DFT results

When S transport along the coincidence interface of Mo(110) with TiN(111), Ti-terminated (coincidence-site match of 14:13 surface cells, θ = 0.8°, TiN strain 0.2%, -2.7%) is calculated with DFT (r2SCAN) (remark: this method missed its lab check; an idealized interface), the segregation energy from its most stable site in bulk Mo (negative if bound) is -1.47 eV.